{"compound": "gas-phase reaction WCl5(OiPr) → WCl5 + OiPr", "method": "ωB97M-V//PBE0-D3(BJ)", "remark": "not checked against measurements; unsure, as CCSD(T) disagrees; spin-orbit coupling is treated only roughly", "bond dissociation enthalpy at 298 K [kJ/mol]": 258.4, "Gibbs energy change on reaction at 298 K and 1 bar [kJ/mol]": 205, "Gibbs energy change on reaction at 500 K and 1 bar [kJ/mol]": 168, "Gibbs energy change on reaction at 700 K and 1 bar [kJ/mol]": 130}
{"compound": "H⁺ fragment ion production via e⁻ + TiHCl3 → TiCl3 + H⁺ + 2e⁻ in the gas phase", "method": "PBE0-D3(BJ)//ωB97X-D3(BJ)", "remark": "not checked against measurements", "thermodynamic energy threshold E_thr at 0 K [eV]": 15.63}
{"compound": "β-N4Si3", "system": "zinc incorporated on the silicon sublattice, charge -2, no free-carrier scattering, 1e20 defects/cm³, averaged over directions", "method": "r²SCAN + T-matrix and Boltzmann transport", "remark": "this method missed its lab check on dopants that give free carriers; the defect's scattering is probably a little low; may not be converged in the phonon mesh; this method makes the pure crystal's conductivity far too high; a defect's relative effect may be much too large", "drop in κ_lat at room temperature [%]": 62}
{"compound": "an adatom of Ti on free-standing monolayer PdSe2 (pentagonal)", "method": "hybrid DFT (HSE06)", "remark": "not checked against measurements", "binding energy of the free neutral atom to the sheet (positive if bound) [eV]": 4.34}
{"compound": "wurtzite AlN containing 33.3 at.% scandium relative to total cations", "system": "stress-free, one quasi-random Al32Sc16N48 cell", "method": "hybrid DFT (HSE06)", "remark": "this method missed its lab check", "theoretical bandgap energy (counting any defect levels) [eV]": 4.60}
{"compound": "a-HfO2 (6.7 OH/nm²)", "system": "reaction C3H9Si* + H2 → C3H10Si + H* at a full inhibitor layer of (dimethylamino)trimethylsilane (bound by SiMe3(NMe2) + H* → SiC3H9* + C2H7N; 2.5 per nm²), 1.19 nm² cell, gas at 10 Pa", "method": "transition-state theory on r²SCAN+rVV10", "remark": "this method missed its lab check on layers' densities and losses; one patch of a glass that a learned potential made; with estimated vibrations", "log10 of the net turnover frequency in s⁻¹ at 150 °C, neglecting competing reactions": -26.2, "log10 of the net turnover frequency in s⁻¹ at 250 °C, neglecting competing reactions": -20.8, "log10 of the net turnover frequency in s⁻¹ at 350 °C, neglecting competing reactions": -17.1, "log10 of the net turnover frequency in s⁻¹ at 450 °C, neglecting competing reactions": -14.5}
{"compound": "(10-10)-cut slab of B4 (wurtzite, P63mc) AlN with 6 cationic layers and vacuum on both sides", "system": "at -2% biaxial strain, bare", "method": "r²SCAN+rVV10", "remark": "not checked against measurements; the k-mesh can miss a band edge", "E_vac − E_CBM(bulk) averaged over both faces [eV]": 1.11}
{"compound": "monoclinic Ga2O3", "system": "pair made of a native oxygen interstitial and germanium incorporated on the gallium sublattice, in its lowest form at each charge", "method": "DD-r²SCAN", "remark": "the pair may not be bound; the supercell may bias an open shell's anisotropy; not checked against measurements", "min eig(P_ij), elastic dipole tensor, q = +2, E_F − E_VBM = 0 (positive for expansion) [eV]": 6.9, "middle eigenvalue of the elastic dipole tensor, charge state +2, E_F at the valence band maximum (positive for lattice expansion) [eV]": 10.5, "highest principal component of the elastic dipole tensor, P_max (charge state +2, Fermi level at the valence band maximum, positive for expansion of the host) [eV]": 15.3}